1. Ge3Si5 [P1], Al substituting for Ge (site 1 of 3), 1 in 12: PW91 (remark: doubtful: it includes the strain energy of another functional's geometry) substitution energy 0.6 eV
2. MoSeTe [P-6m2], point defect P_Te, substitution level 1/8: PBE+D3(BJ) substitution energy 0.4 eV
3. Sn2GeSeTe2 [P3m1], point defect As_Te (next to 3 Ge and 3 Sn), substitution level 1/8: SevenNet-l3i5 (machine-learned potential) substitution energy 0.5 eV
4. ordered W0.5Mo0.5Te1.25S0.25Se0.5 [Cm], point defect Sb_Te (site 4 of 5), substitution level 1/10: r2SCAN+rVV10 substitution energy 1.3 eV